According to OFR2, the neutral point defect V$_\text{Au}$ (10-fold site) in Ga$_2$AgAu$_7$Sb$_2$ in #139 (24-atom supercell, elemental reference states) (remark: doubtful: it includes the strain energy of another functional's geometry) has a defect formation energy of 0.76 eV.

At the HSE level, the (110) facet of Zr$_2$Hf$_3$CN$_4$ in #107 (4.5 Å thick film) shows a work function of 2.69 eV.

According to GGA-PBEsol, the (100) facet of ZnMgO$_2$ in #33 (14.1 Å thick film) has an ionization potential of 5.60 eV.

At the r²SCAN level, the neutral point defect V$_\text{Pd}$ (site 3 of 5) in AgPd$_{14}$Nb in #123 (32-atom simulation cell) shows a mean outward shift of the defect site's first shell of neighbours of -0.028 Å and a largest shift of a host atom of 0.036 Å.

At the r²SCAN level, the (001) surface of Cr2Fe in Fmmm (11.9 Å film) (remark: doubtful: the cells may be in different spin or electronic states, so their differences needn't come from the stated change) shows a density of states within about 0.2 eV of the Fermi level of 0.890 states/eV per atom, a spin polarisation near the Fermi level of 18.45 % and a largest spin moment on one atom of 2.554 μB.

At the GGA-PBEsol level, the (10$\bar{1}$1) facet of AlGa$_8$Ni$_6$ in #148 (11.1 Å thick film) shows a surface energy of 1.78 J/m².

At the GGA-PBEsol level, Ir$_6$ScSi$_4$ in #187 shows a density of states within about 0.4 eV of the Fermi level of 0.347 states/eV per atom.

According to HSE, Zr$_3$CaN$_4$ in #194 has a density of states within about 0.4 eV of the Fermi level of 0.218 states/eV per atom.

According to MACE-MPA-0 (machine-learned potential), the point defect Ge$_\text{Ga}$ in GaTi$_3$CN in #164 (1 out of 8) has a substitution energy of -0.14 eV.

According to HSE, AgCuAuI4 in C2 has a density of states within about 0.4 eV of the Fermi level of 0.567 states/eV per atom.

At the HSE level, PdAg3 in Pmmn shows a density of states within about 0.2 eV of the Fermi level of 0.203 states/eV per atom.

According to GGA-PBEsol, the neutral point defect Sb$_\text{i}$ in AuPd$_4$La$_2$Sb$_3$ in #115 (30-atom simulation cell) has a density of states within about 0.4 eV of the Fermi level of 0.457 states/eV per atom.

At the r²SCAN level, a V_Cr⁰ center in rhombohedral ZnB2CrO6 in R-3 (40-atom supercell) shows a density of states within about 0.4 eV of the Fermi level of 0.264 states/eV per atom, a spin polarisation near the Fermi level of 96.63 %, a net spin moment of the cell of 2 μB and a largest spin moment on one atom of 1.714 μB.

At the HSE level, a neutral Cu-on-Sn antisite (next to 12 Cu, 1 Sc and 3 Sn) in ScCu8Sn3 in P3m1 (36-atom cell) shows a density of states within about 0.4 eV of the Fermi level of 0.260 states/eV per atom.

At the r²SCAN level, the (0001) facet of Mo$_3$RbSe$_3$ in #176 (6.7 Å thick film) shows a work function of 4.16 eV.

According to optB88-vdW, Zr substituting for Ta (next to 5 Al, 7 Cu, 3 Ta and 1 W) in Ta3WCu4Al4 in Cm (16.7% Zr) (remark: doubtful: the average over energy may be far from the value at the Fermi level itself, and can even change the other way) has a density of states within about 0.4 eV of the Fermi level of 0.530 states/eV per atom.

According to r2SCAN+rVV10, the point defect In$_\text{Cd}$ in chalcopyrite CdGeAs$_2$ (1 out of 10) has a computed gap between filled and empty levels of 0.000 eV.

According to GGA-PBEsol, Pb substituting for Cu in Cu2GeSeTe2 in Cm (1 in 12) has a density of states within about 0.4 eV of the Fermi level of 0.345 states/eV per atom.

According to r²SCAN, ZrTi2TaN4 in P2/m has a lattice constant a of 5.346 Å, a lattice constant b of 3.089 Å and a lattice constant c of 5.353 Å.

According to AM05, MoTi$_4$Zr$_2$N$_7$ in #12 has a density of states within about 0.4 eV of the Fermi level of 0.432 states/eV per atom.

At the HSE level, the (100) facet of FeLiCl$_4$ in #82 (11.1 Å thick film) shows an ionization potential of 8.95 eV.

According to HSE06+D3(BJ), a sheet of V$_2$TiSe$_6$ in #12 (1-layer slab) (remark: doubtful: the cells may be in different spin or electronic states, so their differences needn't come from the stated change) has a net moment of 0.29 μB per atom.

At the GGA-PBEsol level, the (11$\bar{2}$0) facet of TlBr in #194 (11.2 Å thick film) shows an ionization potential of 5.07 eV.

At the PET-OMAD-S (machine-learned potential) level, the neutral point defect Al$_\text{Y}$ in Al$_3$GaCu$_4$Y$_2$ in #115 (30-atom supercell, elemental reference states) shows a defect formation energy of 2.84 eV.